Calculated properties

1. RP-phase Sr5Ti4O13, (001) film at -0.5% biaxial strain, space group Ccce: DFT (LDA) (remark: not checked against measurements) strain energy relative to the unstrained cell 13.2 meV per formula unit, in-plane stress (σxx + σyy)/2 (tensile positive) -1.7 GPa
2. perovskite compound NaTaO3, (001) film at +1% biaxial strain, space group P21/m: DFT (LDA) (remark: not checked against measurements) strain energy relative to the unstrained cell 11.0 meV per formula unit, in-plane stress (σxx + σyy)/2 (tensile positive) 3.2 GPa
3. RP-phase Ca2TiO4, (001) film at -2% biaxial strain, space group Pbca: DFT-PBEsol (remark: not checked against measurements) strain energy relative to the unstrained cell 29.7 meV per formula unit, in-plane stress (σxx + σyy)/2 (tensile positive) -2.5 GPa
4. rutile TiO2 with 2 Al_Ti and 1 V_O per 16-f.u. cell, lowest arrangement found, (110) film clamped to the lattice of SnO2, space group P1: DFT-PBEsol (remark: not checked against measurements; the rutile cell can't hold a distortion that may lower it; for one orientation of the dopants) strain energy relative to the unstrained cell 305.5 meV per formula unit, in-plane stress (σxx + σyy)/2 (tensile positive) 14.6 GPa, in-plane epitaxial strain applied through basal lattice constant a (positive for tension) 4.13 %, in-plane strain ε∥ applied via c (> 0 for tension) 9.50 %
5. rutile TiO2 with 1 Si for Ti in 8 formula units, (110) film clamped to the lattice of IrO2, space group Cm: DFT (LDA) (remark: not checked against measurements; for one orientation of the dopants) strain energy relative to the unstrained cell 215.3 meV per formula unit, in-plane stress (σxx + σyy)/2 (tensile positive) 11.5 GPa, in-plane epitaxial strain applied through basal lattice constant a (positive for tension) -1.48 %, in-plane strain ε∥ applied via c (> 0 for tension) 8.46 %
6. TiO2 in the rutile structure, (101) film strained 50% of the way to the lattice of MoO2, space group P1: DFT (LDA) (remark: not checked against measurements; its symmetry isn't settled) strain energy relative to the unstrained cell 30.2 meV per formula unit, in-plane stress (σxx + σyy)/2 (tensile positive) 7.1 GPa, in-plane epitaxial strain applied through basal lattice constant a (positive for tension) 2.89 %, in-plane strain ε∥ applied via c (> 0 for tension) -2.76 %
7. perovskite compound LaAlO3, (001) film at -3% biaxial strain, space group I4/mcm: DFT (LDA) (remark: not checked against measurements) strain energy relative to the unstrained cell 110.6 meV per formula unit, in-plane stress (σxx + σyy)/2 (tensile positive) -12.7 GPa
8. Be-doped rock-salt MgO (4 Be replacing Mg in 16 formula units), one quasi-random cell, (001) film at +1% biaxial strain, space group P1: DFT (LDA) (remark: not checked against measurements) strain energy relative to the unstrained cell 2.8 meV per formula unit, in-plane stress (σxx + σyy)/2 (tensile positive) 2.6 GPa
9. rutile TiO2 with 1 Ge for Ti in 8 formula units, (110) film at -2% biaxial strain, space group C2/m: r2SCAN+rVV10 (remark: not checked against measurements; for one orientation of the dopants) strain energy relative to the unstrained cell 48.7 meV per formula unit, in-plane stress (σxx + σyy)/2 (tensile positive) -13.0 GPa
10. RP-phase Sr4Ti3O10, (001) film at 0% biaxial strain, space group Cmce: r2SCAN+rVV10 (remark: not checked against measurements; its symmetry isn't settled) strain energy relative to the unstrained cell 0.0 meV per formula unit, in-plane stress (σxx + σyy)/2 (tensile positive) 0.0 GPa
11. perovskite compound BaSnO3, (001) film at +3% biaxial strain, space group Fmmm: r2SCAN+rVV10 (remark: not checked against measurements; its symmetry isn't settled) strain energy relative to the unstrained cell 120.0 meV per formula unit, in-plane stress (σxx + σyy)/2 (tensile positive) 8.6 GPa
12. RP-phase Ca3Hf2O7, (001) film at 0% biaxial strain, space group Cmc21: r2SCAN+rVV10 (remark: not checked against measurements) strain energy relative to the unstrained cell 27.1 meV per formula unit, in-plane stress (σxx + σyy)/2 (tensile positive) -0.1 GPa